Calculated properties

Hf5Mn4Ga(110) (space group P4/mmm), 8.9 Å film; r²SCAN (remark: doubtful: the cells may differ in a second way, such as a distortion that only some of them made, so their differences needn't come from the stated change); electron work function: 4.3 eV
wolframite InNbO4(010), 17.4 Å film; r²SCAN; surface energy per unit area: 0.9 J/m²
Ba2SrTaO6 (space group P2_1/c); GGA-PBEsol; mean density of states in a window of roughly ±0.4 eV centred on EF: 0.984 states/eV per atom
NiAu4Cu5 (space group P4/mmm); r2SCAN+rVV10; mean density of states in a window of roughly ±0.2 eV centred on EF: 0.343 states/eV per atom
Cs2HgF6 (space group Fm-3m), neutral Cs self-interstitial (Cs_i), 36-atom cell, from the pure elements; r²SCAN; E_f: -4.8 eV
LiLuC2O6 (space group R-3), substitutional Ba impurity at the Lu site (BaLu), 1 in 4; LDA; total magnetization of the cell: 0.911 μB; largest single-site spin moment (m_max): 0.045 μB
Sr2Fe2OSe2F2(100) (space group I4/mmm), 8.0 Å film; HSEsol (remark: doubtful: it includes the strain energy of another functional's geometry); surface energy per unit area: 1.0 J/m²
TaCl4 (space group C2/m), substitutional Nb impurity at the Ta site (NbTa), 1 in 12; r2SCAN+D3(BJ); a-axis length: 11.83 Å; lattice parameter b: 6.765 Å; unit-cell parameter c: 8.202 Å; average nearest-neighbor distance at the 6-coordinate dopant site: 2.430 Å; change in average atomic volume: -0.007 %
Ba3Ti2SnO9 (space group P-3m1), neutral missing O atom (VO) (next to 2 Ti), 30-atom cell; r²SCAN; mean radial shift ⟨Δr⟩ of the defect's first neighbours (negative if inward): 0.152 Å; maximum host-atom displacement: 0.152 Å
Mg2SiO4 (space group Fddd), (010) surface, 9.3 Å film; r²SCAN; EA: 3.2 eV
TaMnIrRh (space group I-4m2), neutral Mn vacancy, 32-atom cell; PBEsol+DMFT; max. long-lived d moment (PM state): 3.477 μB; largest unscreened (instantaneous) d-shell local moment: 3.665 μB
Cs5HF4 (space group I4/m), neutral Cs interstitial, 30-atom cell, from the pure elements; HSE06 (remark: doubtful: it includes the strain energy of another functional's geometry); E_f: 3.9 eV
Nb3S4 (space group P63/m); LDA; mean density of states in a window of roughly ±0.4 eV centred on EF: 0.450 states/eV per atom
ordered In0.25Ga0.75S (space group Cm); LDA (remark: doubtful: it includes the strain energy of another functional's geometry); formation energy from the elements: -0.7 eV per atom
SrAgCu (space group I-4m2); GGA-PBEsol; formation energy from the elements: -0.1 eV per atom
Zr2NiCu(001) (space group P2_1/m), 5.9 Å film; HSE06; calculated band-gap energy: 0.0 eV